First-principles data

MoNiB₂(110) surface (No. 11), 11.6-Å-thick slab by DFT-LDA → DOS within ~0.2 eV of EF 0.446 states/eV per atom
A15 Nb3Pt (Pm-3n) by HSEsol → DOS within ~0.4 eV of EF 0.877 states/eV per atom
Nb4AlSiC2 (P-6m2), In substituting for Si, 1 in 4 by DFT-LDA → DOS within ~0.4 eV of EF 0.413 states/eV per atom
KPtF₆ (potassium hexafluoroplatinate(V)), film with its surfaces parallel to the (112̄0) planes, about 7 Å thick, with chlorine in place of the outermost fluorine by HSE12s (remark: doubtful: this k-mesh is coarse for a metal) → work function φ 7.85 eV
Ti₅As₂S(100) surface (No. 55), 10.2-Å-thick slab by rMS-RPBEl → work function φ 3.49 eV
Zr₃Pd₂Zn (No. 99) by r2SCAN-L → DOS within ~0.4 eV of EF 0.808 states/eV per atom
Pd8AuSn6 (R-3), Pt substituting for Pd (12-fold site), 1 in 16 by r2SCAN+SOC (remark: doubtful: it includes the strain energy of another functional's geometry) → substitutional energy 0.29 eV
CuZnAs(112̄0) surface (No. 186), 6.2-Å-thick slab by PET-OMat-S (machine-learned potential) → surface energy per unit area 0.53 J m-2
ordered Zr₀.₄Ti₀.₆N (No. 71), neutral interstitial B (Bᵢ), cell size N_atoms = 50 by HSE → DOS within ~0.4 eV of EF 0.306 states/eV per atom
ordered Ga₀.₆₂₅Al₀.₃₇₅Sb (No. 8), substitutional Ge impurity at the Al site (Ge(Al)) (site 2 of 3), 1 of 6 replaced by MACE-MPA-0+D3(BJ) (machine-learned potential) → substitutional energy 0.74 eV
Ca₂Cu₄ZnGe₃ (No. 115), neutral interstitial C (Cᵢ), cell size N_atoms = 30 by HSE → DOS within ~0.4 eV of EF 0.293 states/eV per atom
Ti₄Co₇Ge₆ (No. 229), substitutional Sb impurity at the Ge site (Sb(Ge)), doped with 8.33% antimony by HSE12s → DOS within ~0.4 eV of EF 0.466 states/eV per atom
beta-sodium azide(101̄0) surface, 10.5-Å-thick slab by r²SCAN → surface energy per unit area 0.48 J m-2
HfSnS₃Te (No. 156), substitutional Sb impurity at the S site (Sb(S)) (site 2 of 3), 1 of 12 replaced by HSE06+D3(BJ) (remark: doubtful) → DOS within ~0.4 eV of EF 0.178 states/eV per atom
ScGe (scandium monogermanide) (No. 62), (001) facet, 5.4-Å-thick slab by WC → DOS within ~0.2 eV of EF 0.963 states/eV per atom
Ag2RhAu (Cmmm) by HISS (remark: doubtful) → average volume per atom 16.9 Å³ per atom
BaSr₂TeS₂ (No. 9) by r²SCAN → harmonic mean of the directional hole effective masses 0.557 m_0, shear modulus (VRH average) 25.60 GPa, E_Hill 63.68 GPa, alloy formation enthalpy from the C2/c parent compounds BaSr₂S₃ and BaSr₂Te₃ 48.48 meV per atom, Poisson's ratio νH in the Hill approximation 0.244, speed of sound (longitudinal, polycrystalline) 4.222 km/s
Y₂NbFeSi₂ (No. 115) by r²SCAN → a 3.964 Å, c-axis length 7.516 Å
Ge2MnTe4 (R-3m), Sn substituting for Mn, 1 in 4 by DFT-LDA → DOS within ~0.4 eV of EF 0.400 states/eV per atom, spin polarization P close to the Fermi level 27.30 %, total magnetic moment per cell 9.789 μB, maximum local spin moment 3.915 μB
SrSn₂Te₃ (No. 164), neutral interstitial O (Oᵢ), vs. pure elements, 24 atoms/cell by GGA-PBEsol → formation energy E_f -1.69 eV
HfSnGe₂O₈ (No. 65) by vdW-DF3-opt2 → harmonic mean of the directional hole effective masses 1.542 m_0
α-Ta2C (P-3m1), Ga substituting for Ta, 1 in 18 by HSE → substitutional energy 3.01 eV
Cs2K4IBr5 (Cmmm) by GGA-PBEsol → transverse sound velocity vt of the polycrystalline aggregate 1.409 km/s, Debye temperature ΘD from the average sound velocity 135.0 K
Ti3Co (Cmcm), Pd substituting for Co, 1 in 6 by r2SCAN+rVV10 → DOS within ~0.4 eV of EF 1.173 states/eV per atom
MgSc₃In₂ (No. 123) by HSE → DOS within ~0.2 eV of EF 0.481 states/eV per atom
ZrTiN (Pmmn), Hf substituting for Zr, 12.5% Hf by PBEsol+DMFT → largest lasting magnetic moment of any d shell in the paramagnetic regime 0.065 μB, largest instantaneous d-shell magnetic moment 1.465 μB
SrNbNO2 (I4cm) by HSE → E_form -2.42 eV/atom
TiNb, (110) film, about 14 Å thick, with Ta for the outermost Nb by DFT-LDA → calculated bandgap 0.00 eV
TiNiGeSi (Pmn21) by SevenNet-0 (machine-learned potential) → E_form -0.45 eV/atom
Ba2CaRuO6 (Fm-3m), (110) surface, 8.8 Å film by r²SCAN (remark: not the ground state) → surface energy per unit area 1.00 J m-2
Zr5In3 (Cmmm) by PET-OMAD-S (machine-learned potential) → bulk modulus B 95 GPa
ordered Hf₀.₅Zr₀.₅VSe₄ (No. 12) by r²SCAN → net spin moment 0.19 μB per atom